Computed values

* reaction MoHCp(CO)3* → MoH(cyclo[CCHCHCHCH])(CO)3* + H* on Mo(110) precovered with 1.7 (Cp) per nm², in-plane cell area 1.75 nm²: r²SCAN+rVV10//rev-vdW-DF2 (remark: the same calculation in rev-vdW-DF2 missed its lab check on clean surfaces' barriers; the barrier may be too high, as the path starts above the reactants' lowest state; the clean surface's value is doubtful; it binds differently on the clean surface) E$_{TS}$(covered) − E$_{TS}$(clean), both relative to the gas phase -0.14 eV
* reaction IrF6* + Si* → IrF5* + SiF* on Si-terminated IrSi(011) (axes b < a < c) precovered with 7.6 Si per nm², in-plane cell area 1.57 nm²: RPBE//rev-vdW-DF2 (remark: the surface itself rearranges; the clean surface's value is doubtful; only an estimate, as no saddle converged; it binds differently on the clean surface; the top lies below the separated reactants or products) E$_{TS}$(covered) − E$_{TS}$(clean), both relative to the gas phase -1.27 eV
* dissociation of adsorbed Ru(dmbd)(CO)$_{3}$ into adsorbed Ru(CH$_{3}$C(CH)C(CH$_{2}$)CH$_{3}$)(CO)$_{3}$ and adsorbed H on Ru(0001) carrying 3.8 preadsorbed CO per nm², 1.59 nm² cell, dmbd: 2,3-dimethylbutadiene: rev-vdW-DF2 (remark: this method missed its lab check on clean surfaces' barriers; the clean surface's value is doubtful) E$_{TS}$(covered) − E$_{TS}$(clean), both relative to the gas phase -0.05 eV
* reaction Ir(MeCp)(chd)* → Ir(chd)* + (MeCp)* on Ir(211) precovered with 7.7 CO per nm², 1.82 nm² cell, chd: 1,3-cyclohexadiene: rev-vdW-DF2 (remark: this method missed its lab check on clean surfaces' barriers; it binds differently on the clean surface) E$_{TS}$(covered) − E$_{TS}$(clean), both relative to the gas phase 2.49 eV
* the reaction SiH3CH3* → CH3* + SiH3* on Ni/Si-terminated NiSi(111) precovered with 5.2 CH3 per nm², 1.16 nm² cell: rev-vdW-DF2 (remark: this method missed its lab check on clean surfaces' barriers; the barrier may be too high, as the path starts above the reactants' lowest state; the layer rearranges into a higher form than its reference, and a lower one may exist; the clean surface was searched harder than the layer; it binds differently on the clean surface) E$_{TS}$(covered) − E$_{TS}$(clean), both relative to the gas phase 0.47 eV
* Pt(CH$_{3}$)$_{2}$(CO)$_{2}$* scission to Pt(CH$_{2}$)(CH$_{3}$)(CO)$_{2}$* + H* on Si-terminated PtSi (011) (axis convention b < a < c) precovered by 17.7 Pt nm⁻², in-plane cell area 1.58 nm²: RPBE//rev-vdW-DF2 (remark: the surface itself rearranges; only an estimate, as no saddle converged; the clean surface's value is doubtful; it binds differently on the clean surface) E$_{TS}$(covered) − E$_{TS}$(clean), both relative to the gas phase -0.81 eV
* the reaction TiCpCl3* → TiCpCl2* + Cl* on Si-terminated C54-TiSi2(111) precovered with 7.3 CH3 per nm², 1.36 nm² cell: optB88-vdW//rev-vdW-DF2 (remark: the same calculation in rev-vdW-DF2 missed its lab check on clean surfaces' barriers; the barrier may be too high, as the path starts above the reactants' lowest state; the surface itself rearranges; counts from the reactant's rearranged layer; the top may be too high, as its layer is in a higher form than the reactant's; may include a further rebuilding of the surface; it binds differently on the clean surface) E$_{TS}$(covered) − E$_{TS}$(clean), both relative to the gas phase 0.56 eV
* SiCl$_{3}$OH* dissociation into SiCl$_{2}$OH* and Cl* on Si-terminated Mo$_{3}$Si(110) with 11.8 preadsorbed O atoms per nm², in-plane cell area 1.35 nm²: r²SCAN+rVV10//rev-vdW-DF2 (remark: the same calculation in rev-vdW-DF2 missed its lab check on clean surfaces' barriers; the layer has a lower arrangement that the search missed; the surface itself rearranges; the clean surface's value is doubtful) E$_{TS}$(covered) − E$_{TS}$(clean), both relative to the gas phase 0.64 eV
* bond-breaking step RhF$_{6}$* → RhF$_{5}$* + F* on fluorine-precovered rhodium (111), 9.9 F nm⁻², in-plane cell area 1.01 nm²: r²SCAN+rVV10//rev-vdW-DF2 (remark: the same calculation in rev-vdW-DF2 missed its lab check on clean surfaces' barriers; the energy of spin polarization is rev-vdW-DF2's; the slab's lower magnetic state isn't used; may be off by tenths of an eV, from the treatment of spin; it binds differently on the clean surface) E$_{TS}$(covered) − E$_{TS}$(clean), both relative to the gas phase 2.73 eV
* reaction dmap* → CH3N(CH3)CH2C(CH3)O* + H* on Al/Ni-terminated NiAl(110) precovered with 2.4 dmap per nm², 1.64 nm² cell, dmap: 1-dimethylamino-2-propoxide: RPBE//rev-vdW-DF2 (remark: the layer has a lower arrangement that the search missed; the layer rearranges into a higher form than its reference, and a lower one may exist; it binds differently on the clean surface; the clean surface's cell may differ in width) E$_{TS}$(covered) − E$_{TS}$(clean), both relative to the gas phase 0.79 eV
* reaction Al(C2H5)3* → Al(C2H5)2* + C2H5* on Al-terminated RuAl(100) precovered with 2.5 acac per nm², 1.61 nm² cell, acac: acetylacetonate: optB88-vdW//rev-vdW-DF2 (remark: the same calculation in rev-vdW-DF2 missed its lab check on clean surfaces' barriers; the clean surface's cell may differ in width) E$_{TS}$(covered) − E$_{TS}$(clean), both relative to the gas phase 0.73 eV
* the reaction SiHCl3* → SiHCl2* + Cl* on Ru/Si-terminated CsCl-type RuSi(110) precovered with 7.2 Cl per nm², 0.97 nm² cell: RPBE//rev-vdW-DF2 (remark: the surface itself rearranges; the layer rearranges into a higher form than its reference, and a lower one may exist; DFT didn't follow the whole path; it binds differently on the clean surface; the clean surface's value is doubtful) E$_{TS}$(covered) − E$_{TS}$(clean), both relative to the gas phase 1.48 eV
* reaction TiI4* + Al* -> TiI3* + AlI* on aluminum-terminated Al3Ti(110) precovered with 17.1 Al/nm², slab cell with a surface area of 1.4 nm²: RPBE//rev-vdW-DF2 (remark: the surface itself rearranges; only an estimate, as no saddle converged; the top lies below the separated reactants or products) E$_{TS}$(covered) − E$_{TS}$(clean), both relative to the gas phase 1.10 eV
* reaction Al(C$_{2}$H$_{5}$)$_{3}$* → Al(C$_{2}$H$_{5}$)$_{2}$* + C$_{2}$H$_{5}$* on Al/Sc-terminated Al$_{3}$Sc(111) precovered with 2.5 acac per nm², 2.03 nm² cell, acac: acetylacetonate: rev-vdW-DF2 (remark: this method missed its lab check on clean surfaces' barriers; the layer rearranges into a higher form than its reference, and a lower one may exist; the clean surface's cell may differ in width) E$_{TS}$(covered) − E$_{TS}$(clean), both relative to the gas phase 0.67 eV
* the reaction SiH3Cl* → SiH2Cl* + H* on Si-terminated tetragonal WSi2(112) precovered with 4.0 N(CH3)2 per nm², 1.24 nm² cell: rev-vdW-DF2 (remark: this method missed its lab check on clean surfaces' barriers; the clean surface's value is doubtful; it binds differently on the clean surface) E$_{TS}$(covered) − E$_{TS}$(clean), both relative to the gas phase 0.45 eV
* the reaction SiH2Cl2* → SiH2Cl* + Cl* on Si-terminated NiSi2(111) precovered with 1.7 PF3 per nm², 1.15 nm² cell: rev-vdW-DF2 (remark: this method missed its lab check on clean surfaces' barriers; only an estimate, as no saddle converged) E$_{TS}$(covered) − E$_{TS}$(clean), both relative to the gas phase -0.12 eV